{"compound": "monoclinic HfO2", "space_group": "P21/c", "system": "P on O's site, charge -1, on the O site with 3 Hf at 2.04 to 2.14 Å", "method": "r2SCAN", "Bader charge on a single O atom at 3.0 Å from the defect centre [e]": -1.30, "Bader charge on a single Hf atom at 3.1 Å from the defect centre [e]": 2.64, "Bader charge on a single O atom at 3.1 Å from the defect centre [e]": -1.35, "⟨q_Bader⟩ over 2 O atoms at 3.2 Å from the defect centre [e]": -1.30, "Bader charge on a single O atom at 4.7 Å from the defect centre [e]": -1.30}
{"compound": "a-SiO₂ (4.1 Si-CH₃/nm²)", "system": "O atom (in a molecule with no bond to the surface; bonded to H and C; donating an H bond to O) of intact adsorbed hexafluoroacetylacetone (enol), coverage 0.69 per nm²", "method": "r2SCAN on r2SCAN+rVV10 geometries", "remark": "one small patch, and a learned potential made the glass; at best metastable, as a reacted form is lower", "ground-state QTAIM charge of O [e]": -1.19, "Bader charge of O with the core hole (hole charge included) [e]": -0.76, "Bader electrons gained by the adsorbate upon core-hole creation (overestimates the charge transfer)": 0.07}
{"compound": "ZnGaInO₄", "space_group": "P2/m", "system": "Ga vacancy, Ga and Zn ordered in rows, charge -3, atom: O with 1 Ga at 1.80 Å and 2 Zn at 1.89 to 1.99 Å, 2.2 Å from the defect", "method": "r2SCAN", "O Bader charge q (ground state) [e]": -1.27, "O Bader charge variation ΔQ with respect to the perfect lattice [e]": 0.03}
{"compound": "alpha-Al2O3", "space_group": "R-3c", "system": "vacancy of Al next to interstitial H, charge -2, atom: O with 3 Al at 1.77 to 1.85 Å, 2.0 Å from the defect", "method": "r2SCAN", "O Bader charge q (ground state) [e]": -1.64, "O Bader charge variation ΔQ with respect to the perfect lattice [e]": 0.03}
{"compound": "monoclinic ZrO2", "space_group": "P21/c", "system": "Pd on Zr's site, charge 0, atom: O with 3 Zr at 2.07 to 2.13 Å, 2.9 Å from the defect", "method": "r2SCAN", "O Bader charge q (ground state) [e]": -1.29, "O Bader charge variation ΔQ with respect to the perfect lattice [e]": 0.07}